Relaxed structures from a DFT study of Al(CH3)3 adsorbed on Al-terminated Al3Ti(110) precovered with 15.0 F per nm²

They can include metastable forms and reference structures, such as a clean host or a free molecule. Learned potentials proposed many of the starting structures, and made any amorphous part.

A slab (Al67C3F21H9Ti18), relaxed in rev-vdW-DF2 with the first 48 atoms held:
118
Lattice="10.842 0 0 -2.7105 12.9145 0 0 0 27.5" pbc="T T F"
Al 1.355 2.152 6
Al 4.066 2.152 6
Al 6.776 2.152 6
Al 9.487 2.152 6
Al -1.355 6.457 6
Al 1.355 6.457 6
Al 4.066 6.457 6
Al 6.776 6.457 6
Al -1.355 10.762 6
Al 1.355 10.762 6
Al 4.066 10.762 6
Al 6.776 10.762 6
Al 0 0 7.355
Ti 2.711 0 7.355
Al 5.421 0 7.355
Ti 8.132 0 7.355
Ti 0 4.305 7.355
Al 2.71 4.305 7.355
Ti 5.421 4.305 7.355
Al 8.132 4.305 7.355
Al 0 8.61 7.355
Ti 2.711 8.61 7.355
Al 5.421 8.61 7.355
Ti 8.131 8.61 7.355
Al 1.355 2.152 8.71
Al 4.066 2.152 8.71
Al 6.776 2.152 8.71
Al 9.487 2.152 8.71
Al -1.355 6.457 8.71
Al 1.355 6.457 8.71
Al 4.066 6.457 8.71
Al 6.776 6.457 8.71
Al -1.355 10.762 8.71
Al 1.355 10.762 8.71
Al 4.066 10.762 8.71
Al 6.776 10.762 8.71
Ti 0 0 10.066
Al 2.711 0 10.066
Ti 5.421 0 10.066
Al 8.132 0 10.066
Al 0 4.305 10.066
Ti 2.71 4.305 10.066
Al 5.421 4.305 10.066
Ti 8.132 4.305 10.066
Ti 0 8.61 10.066
Al 2.711 8.61 10.066
Ti 5.421 8.61 10.066
Al 8.131 8.61 10.066
Al 1.38 2.183 11.427
Al 4.068 2.164 11.422
Al 4.047 6.431 11.4
Al 1.349 6.454 11.416
Al 9.46 6.453 11.431
Al 1.351 10.765 11.425
Al 9.483 2.148 11.55
Al 6.788 2.167 11.453
Al 6.763 6.473 11.52
Al -1.366 10.775 11.484
Al 4.043 10.765 11.474
Al 6.768 10.758 11.561
Ti 2.667 0.03 12.723
Al 0.063 0.118 12.709
Ti 5.443 4.3 12.715
Ti -0.018 4.369 12.684
Ti 2.698 8.597 12.708
Al 5.293 8.597 12.685
Ti 8.099 8.611 12.681
Ti 5.435 12.887 12.725
Al 5.273 0.046 12.793
Al 8.143 4.277 12.783
Al 2.767 4.374 12.752
Al 0.097 8.627 12.787
F 6.581 0.136 14.034
F -1.218 8.509 14.044
Al 4.093 6.478 14.146
Al 3.925 2.168 14.196
Al 1.385 6.592 14.208
Al 1.416 10.767 14.169
F 0.634 3.188 14.411
Al 6.692 10.64 14.418
F 7.137 8.868 14.515
F 6.241 12.369 14.586
Al 9.592 2.804 14.71
Al 6.426 2.976 14.817
Al -1.104 5.636 14.795
Al 6.55 5.609 14.783
Al -1.049 11.669 14.842
Al 1.385 1.441 14.891
Al 3.641 9.457 15.081
F 7.982 2.189 15.319
F 8.149 6.342 15.315
F 2.738 6.077 15.36
F 5.25 10.256 15.421
F 8.22 10.943 15.356
F 5.387 6.749 15.522
F 0.094 10.483 15.53
F 2.662 10.946 15.523
F 10.487 1.531 15.625
F 5.225 1.911 15.589
F 2.696 2.43 15.629
F 0.111 6.655 15.639
F 9.645 4.188 15.941
F 1.597 0.043 16.114
F 6.627 4.309 16.089
F 3.557 8.609 16.586
H 6.66 8.366 17.346
H 4.59 5.75 18.001
H 6.249 9.97 18.005
C 6.154 8.884 18.178
H 2.879 6.115 18.319
Al 4.265 8.312 18.427
C 3.912 6.371 18.609
H 3.165 10.598 18.992
H 6.743 8.664 19.085
H 2.006 9.281 19.283
C 3.066 9.569 19.377
H 4.035 6.044 19.655
H 3.293 9.609 20.455

A slab (Al67C3F21H9Ti18), relaxed in rev-vdW-DF2 with the first 48 atoms held:
118
Lattice="10.842 0 0 -2.7105 12.9145 0 0 0 27.5" pbc="T T F"
Al 1.355 2.152 6
Al 4.066 2.152 6
Al 6.776 2.152 6
Al 9.487 2.152 6
Al -1.355 6.457 6
Al 1.355 6.457 6
Al 4.066 6.457 6
Al 6.776 6.457 6
Al -1.355 10.762 6
Al 1.355 10.762 6
Al 4.066 10.762 6
Al 6.776 10.762 6
Al 0 0 7.355
Ti 2.711 0 7.355
Al 5.421 0 7.355
Ti 8.132 0 7.355
Ti 0 4.305 7.355
Al 2.71 4.305 7.355
Ti 5.421 4.305 7.355
Al 8.132 4.305 7.355
Al 0 8.61 7.355
Ti 2.711 8.61 7.355
Al 5.421 8.61 7.355
Ti 8.131 8.61 7.355
Al 1.355 2.152 8.71
Al 4.066 2.152 8.71
Al 6.776 2.152 8.71
Al 9.487 2.152 8.71
Al -1.355 6.457 8.71
Al 1.355 6.457 8.71
Al 4.066 6.457 8.71
Al 6.776 6.457 8.71
Al -1.355 10.762 8.71
Al 1.355 10.762 8.71
Al 4.066 10.762 8.71
Al 6.776 10.762 8.71
Ti 0 0 10.066
Al 2.711 0 10.066
Ti 5.421 0 10.066
Al 8.132 0 10.066
Al 0 4.305 10.066
Ti 2.71 4.305 10.066
Al 5.421 4.305 10.066
Ti 8.132 4.305 10.066
Ti 0 8.61 10.066
Al 2.711 8.61 10.066
Ti 5.421 8.61 10.066
Al 8.131 8.61 10.066
Al 1.38 2.183 11.427
Al 4.067 2.165 11.422
Al 4.047 6.432 11.401
Al 1.348 6.454 11.416
Al 9.459 6.453 11.43
Al 1.351 10.766 11.424
Al 6.787 2.169 11.453
Al 6.762 6.474 11.519
Al -1.366 10.774 11.484
Al 4.043 10.765 11.473
Al 9.482 2.148 11.551
Al 6.767 10.757 11.561
Ti 2.666 0.03 12.723
Al 0.062 0.117 12.709
Ti 5.443 4.302 12.716
Ti -0.019 4.37 12.684
Ti 2.697 8.598 12.703
Al 5.293 8.597 12.685
Ti 8.097 8.611 12.684
Ti 5.434 12.886 12.725
Al 5.273 0.049 12.792
Al 8.142 4.28 12.783
Al 2.766 4.375 12.752
Al 0.096 8.628 12.786
F 6.58 0.14 14.033
F -1.216 8.506 14.044
Al 3.924 2.169 14.195
Al 4.095 6.48 14.15
Al 1.385 6.594 14.208
Al 1.412 10.772 14.164
F 0.634 3.189 14.411
Al 6.693 10.632 14.422
F 7.146 8.863 14.526
F 6.236 12.36 14.585
Al 9.592 2.803 14.708
Al 6.426 2.974 14.815
Al -1.105 5.635 14.795
Al 6.547 5.608 14.789
Al -1.05 11.67 14.844
Al 1.384 1.441 14.89
Al 3.64 9.467 15.066
F 7.982 2.187 15.316
F 8.147 6.338 15.319
F 2.737 6.076 15.358
F 5.253 10.245 15.43
F 8.219 10.945 15.36
F 5.382 6.742 15.537
F 0.096 10.485 15.53
F 2.666 10.957 15.51
F 10.486 1.529 15.622
F 5.224 1.91 15.587
F 2.695 2.431 15.627
F 0.11 6.655 15.638
F 9.644 4.186 15.94
F 1.597 0.045 16.115
F 6.625 4.304 16.091
F 3.52 8.607 16.56
H 6.535 8.361 17.49
H 4.355 5.815 18.084
H 6.132 9.994 18.081
C 6.005 8.916 18.284
H 2.651 6.231 18.383
Al 4.096 8.389 18.448
C 3.689 6.464 18.677
H 3.036 10.726 18.868
H 1.801 9.458 19.047
H 6.548 8.711 19.222
C 2.856 9.708 19.252
H 3.797 6.153 19.73
H 2.967 9.757 20.348

A slab (Al67C3F21H9Ti18), relaxed in rev-vdW-DF2 with the first 48 atoms held:
118
Lattice="10.842 0 0 -2.7105 12.9145 0 0 0 27.5" pbc="T T F"
Al 1.355 2.152 6
Al 4.066 2.152 6
Al 6.776 2.152 6
Al 9.487 2.152 6
Al -1.355 6.457 6
Al 1.355 6.457 6
Al 4.066 6.457 6
Al 6.776 6.457 6
Al -1.355 10.762 6
Al 1.355 10.762 6
Al 4.066 10.762 6
Al 6.776 10.762 6
Al 0 0 7.355
Ti 2.711 0 7.355
Al 5.421 0 7.355
Ti 8.132 0 7.355
Ti 0 4.305 7.355
Al 2.71 4.305 7.355
Ti 5.421 4.305 7.355
Al 8.132 4.305 7.355
Al 0 8.61 7.355
Ti 2.711 8.61 7.355
Al 5.421 8.61 7.355
Ti 8.131 8.61 7.355
Al 1.355 2.152 8.71
Al 4.066 2.152 8.71
Al 6.776 2.152 8.71
Al 9.487 2.152 8.71
Al -1.355 6.457 8.71
Al 1.355 6.457 8.71
Al 4.066 6.457 8.71
Al 6.776 6.457 8.71
Al -1.355 10.762 8.71
Al 1.355 10.762 8.71
Al 4.066 10.762 8.71
Al 6.776 10.762 8.71
Ti 0 0 10.066
Al 2.711 0 10.066
Ti 5.421 0 10.066
Al 8.132 0 10.066
Al 0 4.305 10.066
Ti 2.71 4.305 10.066
Al 5.421 4.305 10.066
Ti 8.132 4.305 10.066
Ti 0 8.61 10.066
Al 2.711 8.61 10.066
Ti 5.421 8.61 10.066
Al 8.131 8.61 10.066
Al 6.793 2.14 11.432
Al 1.402 2.205 11.438
Al 4.078 2.159 11.406
Al 1.357 6.472 11.396
Al 1.351 10.78 11.415
Al 9.513 2.136 11.512
Al 4.072 6.429 11.501
Al 6.771 6.473 11.461
Al 9.467 6.452 11.452
Al -1.363 10.775 11.479
Al 4.061 10.76 11.47
Al 6.767 10.746 11.559
Ti 5.468 4.216 12.639
Ti 2.681 0.038 12.741
Ti 8.138 0.004 12.665
Al 0.094 0.131 12.704
Ti -0.004 4.365 12.685
Al 5.352 8.54 12.709
Ti 2.72 8.622 12.739
Al 5.296 0.08 12.816
Al 8.154 4.17 12.766
Al 2.781 4.408 12.797
Al 0.122 8.638 12.776
Ti 8.077 8.618 12.755
F 6.635 0.034 14.041
F -1.177 8.561 14.036
Al 6.567 6.127 14.129
Al 3.975 2.237 14.191
Al 1.371 6.476 14.159
Al 1.359 10.799 14.169
F 0.623 3.213 14.449
Al 6.838 10.693 14.401
F 6.458 12.48 14.424
F 7.289 8.983 14.708
Al 9.579 2.837 14.765
Al -1.16 5.65 14.759
Al 1.41 1.514 14.902
Al 6.416 3.215 14.936
Al 3.805 7.252 14.851
Al 3.757 9.873 14.874
Al -0.998 11.765 14.922
F 8.094 6.402 15.149
F 7.958 2.255 15.296
F 5.407 6.646 15.436
F 5.345 10.53 15.418
F 5.258 1.966 15.541
F 8.268 11.089 15.458
F 10.486 1.554 15.641
F 2.731 2.5 15.615
F 2.628 6.119 15.573
F 0.052 6.681 15.565
F 0.102 10.53 15.596
F 2.64 11.069 15.579
F 9.605 4.244 15.951
F 3.821 8.563 16.15
F 1.661 0.159 16.169
F 6.592 4.244 16.33
H 3.934 4.087 17.867
H 7.437 6.817 17.933
H 4.279 5.815 18.108
H 6.467 1.814 18.328
Al 6.479 4.423 18.32
H 8.771 5.68 18.258
H 8.14 2.413 18.413
C 4.539 4.8 18.454
C 7.735 5.941 18.536
C 7.11 2.599 18.764
H 4.18 4.726 19.495
H 7.775 6.287 19.583
H 7.118 2.423 19.853

A slab (Al67C3F21H9Ti18), relaxed in rev-vdW-DF2 with the first 48 atoms held:
118
Lattice="10.842 0 0 -2.7105 12.9145 0 0 0 27.5" pbc="T T F"
Al 1.355 2.152 6
Al 4.066 2.152 6
Al 6.776 2.152 6
Al 9.487 2.152 6
Al -1.355 6.457 6
Al 1.355 6.457 6
Al 4.066 6.457 6
Al 6.776 6.457 6
Al -1.355 10.762 6
Al 1.355 10.762 6
Al 4.066 10.762 6
Al 6.776 10.762 6
Al 0 0 7.355
Ti 2.711 0 7.355
Al 5.421 0 7.355
Ti 8.132 0 7.355
Ti 0 4.305 7.355
Al 2.71 4.305 7.355
Ti 5.421 4.305 7.355
Al 8.132 4.305 7.355
Al 0 8.61 7.355
Ti 2.711 8.61 7.355
Al 5.421 8.61 7.355
Ti 8.131 8.61 7.355
Al 1.355 2.152 8.71
Al 4.066 2.152 8.71
Al 6.776 2.152 8.71
Al 9.487 2.152 8.71
Al -1.355 6.457 8.71
Al 1.355 6.457 8.71
Al 4.066 6.457 8.71
Al 6.776 6.457 8.71
Al -1.355 10.762 8.71
Al 1.355 10.762 8.71
Al 4.066 10.762 8.71
Al 6.776 10.762 8.71
Ti 0 0 10.066
Al 2.711 0 10.066
Ti 5.421 0 10.066
Al 8.132 0 10.066
Al 0 4.305 10.066
Ti 2.71 4.305 10.066
Al 5.421 4.305 10.066
Ti 8.132 4.305 10.066
Ti 0 8.61 10.066
Al 2.711 8.61 10.066
Ti 5.421 8.61 10.066
Al 8.131 8.61 10.066
Al 1.353 6.464 11.346
Al 4.064 2.148 11.399
Al 6.795 2.14 11.42
Al 1.383 2.204 11.444
Al 9.462 6.454 11.433
Al 1.339 10.763 11.41
Al 9.501 2.156 11.533
Al 4.045 6.405 11.484
Al 6.756 6.445 11.527
Al -1.361 10.769 11.491
Al 4.054 10.755 11.496
Al 6.774 10.781 11.527
Ti 5.468 4.21 12.63
Ti 8.116 8.601 12.629
Ti 2.651 0.032 12.722
Ti 8.142 0.009 12.707
Al 0.055 0.126 12.692
Ti 0.004 4.418 12.733
Al 5.307 8.484 12.746
Al 5.26 0.061 12.787
Al 8.158 4.235 12.786
Al 2.791 4.375 12.797
Al 0.074 8.542 12.842
Ti 2.698 8.608 12.761
F 6.574 0.104 14.031
Al 1.406 6.388 14.013
F -1.308 8.513 14.076
Al 1.289 10.822 14.144
Al 3.877 2.171 14.191
F 6.778 8.932 14.283
Al 6.62 10.827 14.293
F 0.574 3.179 14.43
F 6.286 12.569 14.59
Al 6.383 5.595 14.677
Al 9.548 2.817 14.757
Al 6.412 2.963 14.778
Al -1.131 11.662 14.806
Al 1.334 1.438 14.916
Al 3.687 7.28 14.939
Al 3.645 9.887 14.919
Al -1.131 5.725 14.951
F 7.979 6.334 15.14
F 7.941 2.176 15.345
F 8.137 10.88 15.264
F 5.237 10.536 15.437
F -0.002 10.472 15.511
F 5.191 1.918 15.558
F 2.455 6.18 15.635
F 5.236 6.623 15.621
F 2.534 11.11 15.582
F 10.457 1.558 15.681
F 2.652 2.401 15.657
F 9.544 4.181 15.962
F 6.535 4.315 16.024
F 1.505 0 16.106
F -0.508 6.741 16.217
F 3.696 8.603 16.213
H 8.338 8.93 16.826
H 7.412 7.67 17.674
H 0.871 9.275 17.655
C 8.283 8.343 17.758
Al -0.86 7.372 18.101
H 1.697 7.815 18.249
C 0.788 8.432 18.36
H 8.985 5.017 18.638
H 8.052 9.057 18.567
H -0.087 4.986 18.81
C -0.987 5.604 18.977
H 0.831 8.866 19.374
H -1.09 5.71 20.07

A slab (Al67C3F21H9Ti18), relaxed in rev-vdW-DF2 with the first 48 atoms held:
118
Lattice="10.842 0 0 -2.7105 12.9145 0 0 0 27.5" pbc="T T F"
Al 1.355 2.152 6
Al 4.066 2.152 6
Al 6.776 2.152 6
Al 9.487 2.152 6
Al -1.355 6.457 6
Al 1.355 6.457 6
Al 4.066 6.457 6
Al 6.776 6.457 6
Al -1.355 10.762 6
Al 1.355 10.762 6
Al 4.066 10.762 6
Al 6.776 10.762 6
Al 0 0 7.355
Ti 2.711 0 7.355
Al 5.421 0 7.355
Ti 8.132 0 7.355
Ti 0 4.305 7.355
Al 2.71 4.305 7.355
Ti 5.421 4.305 7.355
Al 8.132 4.305 7.355
Al 0 8.61 7.355
Ti 2.711 8.61 7.355
Al 5.421 8.61 7.355
Ti 8.131 8.61 7.355
Al 1.355 2.152 8.71
Al 4.066 2.152 8.71
Al 6.776 2.152 8.71
Al 9.487 2.152 8.71
Al -1.355 6.457 8.71
Al 1.355 6.457 8.71
Al 4.066 6.457 8.71
Al 6.776 6.457 8.71
Al -1.355 10.762 8.71
Al 1.355 10.762 8.71
Al 4.066 10.762 8.71
Al 6.776 10.762 8.71
Ti 0 0 10.066
Al 2.711 0 10.066
Ti 5.421 0 10.066
Al 8.132 0 10.066
Al 0 4.305 10.066
Ti 2.71 4.305 10.066
Al 5.421 4.305 10.066
Ti 8.132 4.305 10.066
Ti 0 8.61 10.066
Al 2.711 8.61 10.066
Ti 5.421 8.61 10.066
Al 8.131 8.61 10.066
Al 6.793 2.18 11.394
Al 9.487 2.169 11.422
Al 1.359 6.459 11.379
Al 4.066 6.45 11.438
Al 6.789 6.462 11.407
Al 6.78 10.761 11.394
Al 4.073 2.132 11.532
Al 1.375 2.151 11.545
Al -1.328 6.469 11.459
Al 1.338 10.737 11.501
Al -1.359 10.79 11.544
Al 4.065 10.763 11.468
Ti 2.649 0.005 12.733
Al 5.563 0.043 12.718
Ti 8.146 0.002 12.706
Al 10.747 0.094 12.694
Ti 5.398 4.34 12.73
Al 2.749 4.364 12.729
Al 7.995 4.364 12.748
Al 0.012 8.568 12.709
Al 5.603 8.593 12.73
Ti 8.201 8.592 12.721
Ti 0.053 4.243 12.771
Ti 2.692 8.633 12.782
F 9.277 4.47 14.002
Al 1.392 6.436 14.008
F 4.322 8.504 13.99
Al 6.801 2.239 14.108
Al 6.902 10.668 14.095
F 1.568 12.536 14.128
Al 6.831 6.516 14.204
Al 1.711 10.651 14.423
Al 1.223 1.827 14.527
F 1.967 0.197 14.7
F 0.54 3.449 14.682
Al -1.442 9.937 14.748
Al 4.319 3.067 14.825
Al 4.342 5.678 14.82
Al -1.522 7.297 14.813
F 2.125 9.022 14.921
Al 9.088 0.973 14.968
Al 4.609 11.864 14.952
F 2.739 6.404 15.274
F 0.041 6.462 15.262
F 0.133 10.705 15.306
F 2.747 2.388 15.404
F 8.13 2.444 15.444
F 5.489 1.894 15.526
F 5.602 10.416 15.481
F 8.209 11.06 15.494
F 8.11 6.25 15.623
F 5.537 6.771 15.593
F 3.036 11.269 15.608
F -0.148 1.305 15.716
F 4.221 4.382 16.127
F -1.256 8.632 16.051
F 5.474 12.885 16.256
H 3.171 8.283 17.078
H 7.212 7.972 17.657
H 4.032 7.051 18.027
C 3.689 8.097 18.034
H 7.699 9.661 17.965
C 7.026 8.853 18.29
Al 5.139 9.396 18.304
H 3.727 11.589 18.365
H 5.429 11.961 18.741
H 2.923 8.195 18.821
C 4.633 11.212 18.866
H 7.341 8.575 19.311
H 4.389 11.182 19.944

A slab (Al66F21Ti18), relaxed in rev-vdW-DF2 with the first 48 atoms held:
105
Lattice="10.842 0 0 -2.7105 12.9145 0 0 0 27.5" pbc="T T F"
Al 1.355 2.152 6
Al 4.066 2.152 6
Al 6.776 2.152 6
Al 9.487 2.152 6
Al -1.355 6.457 6
Al 1.355 6.457 6
Al 4.066 6.457 6
Al 6.776 6.457 6
Al -1.355 10.762 6
Al 1.355 10.762 6
Al 4.066 10.762 6
Al 6.776 10.762 6
Al 0 0 7.355
Ti 2.711 0 7.355
Al 5.421 0 7.355
Ti 8.132 0 7.355
Ti 0 4.305 7.355
Al 2.71 4.305 7.355
Ti 5.421 4.305 7.355
Al 8.132 4.305 7.355
Al 0 8.61 7.355
Ti 2.711 8.61 7.355
Al 5.421 8.61 7.355
Ti 8.131 8.61 7.355
Al 1.355 2.152 8.71
Al 4.066 2.152 8.71
Al 6.776 2.152 8.71
Al 9.487 2.152 8.71
Al -1.355 6.457 8.71
Al 1.355 6.457 8.71
Al 4.066 6.457 8.71
Al 6.776 6.457 8.71
Al -1.355 10.762 8.71
Al 1.355 10.762 8.71
Al 4.066 10.762 8.71
Al 6.776 10.762 8.71
Ti 0 0 10.066
Al 2.711 0 10.066
Ti 5.421 0 10.066
Al 8.132 0 10.066
Al 0 4.305 10.066
Ti 2.71 4.305 10.066
Al 5.421 4.305 10.066
Ti 8.132 4.305 10.066
Ti 0 8.61 10.066
Al 2.711 8.61 10.066
Ti 5.421 8.61 10.066
Al 8.131 8.61 10.066
Al 1.379 2.182 11.426
Al 4.068 2.165 11.419
Al 4.048 6.435 11.408
Al 1.349 6.456 11.415
Al 9.46 6.454 11.43
Al 1.352 10.766 11.424
Al 6.788 2.168 11.452
Al 6.762 6.476 11.52
Al -1.366 10.774 11.485
Al 4.043 10.767 11.471
Al 9.482 2.148 11.551
Al 6.768 10.754 11.562
Ti 2.665 0.033 12.718
Al 0.059 0.115 12.708
Ti 5.443 4.302 12.714
Ti -0.017 4.37 12.679
Ti 2.7 8.599 12.708
Al 5.292 8.607 12.692
Ti 8.099 8.609 12.686
Ti 5.433 12.883 12.726
Al 5.271 0.049 12.789
Al 8.142 4.28 12.779
Al 2.768 4.379 12.752
Al 0.101 8.628 12.789
F 6.576 0.154 14.031
F -1.212 8.504 14.046
Al 3.92 2.172 14.19
Al 4.096 6.499 14.172
Al 1.387 6.59 14.211
Al 1.431 10.764 14.165
F 0.635 3.18 14.403
Al 6.677 10.614 14.422
F 7.16 8.85 14.537
F 6.212 12.338 14.591
Al 9.592 2.791 14.693
Al 6.428 2.966 14.802
Al -1.103 5.625 14.786
Al 6.548 5.6 14.783
Al -1.05 11.664 14.825
Al 1.388 1.433 14.878
Al 3.633 9.432 15.157
F 7.983 2.18 15.312
F 8.151 6.326 15.321
F 8.215 10.944 15.349
F 2.734 6.042 15.356
F 5.273 10.211 15.475
F 0.097 10.489 15.527
F 2.675 10.967 15.507
F 10.488 1.522 15.617
F 5.221 1.914 15.588
F 2.691 2.425 15.633
F 0.106 6.644 15.641
F 5.393 6.726 15.556
F 9.646 4.173 15.933
F 1.597 0.034 16.108
F 6.63 4.293 16.087
F 3.457 8.554 16.57
